Formula & Space group & System & Method & Result \\
\hline
BaBPO$_5$ & P3$_1$21 & at 300 K & r2SCAN & median phonon group velocity (heat-carrying modes, minimum-κ direction) 2.0 km s⁻¹; median phonon lifetime (heat-carrying modes, minimum-κ direction) 8.7 ps \\
Y2RuIrIn & Imm2 & - & r2SCAN & superconducting gap Δ 0.081 meV; London penetration depth λ$_L$ 71 nm; SC coherence length (ξ) 740 nm; electronic heat capacity coefficient renormalised by electron-phonon coupling 8.9 mJ/(K² mol of formula units); electronic density of states N(E$_F$) for both spin directions 0.52 per eV per atom; plasma energy ħω_p 3.3 eV \\